Calculated properties

| Crystal | System | Method | Harmonic vibrational wavenumber [cm^-1] |
|---|---|---|---|
| m-hafnium(IV) oxide | $\mathrm{H_{i}}$-$\mathrm{C_{O}}$ associate, charge +3, at a 3-fold site of O, C1 symmetry, local vibrational mode: the 3rd highest of 5, a bend or wag of H across its bond to C | PBEsol at r2SCAN's lattice | 1103 |